DFT results

ZnC4N2H14Br4 (P21/c) | r²SCAN+D4 | modulus of rigidity (G): 9 GPa | Young's modulus E: 23 GPa
Mg3Zn12SnS16 (I-43m) | r2SCAN | crystallographic density D_x: 3.70 g/cm3 | formation energy with respect to competing phases: 66 meV/atom | cohesive energy per atom: 3.29 eV/atom
Y2Rh2Si (C2/c) | r2SCAN | mean atomic volume: 19.5 Å^3/atom
Pt3Si4 (C2/m), (110) slab | r2SCAN | surface formation energy: 1.10 J m-2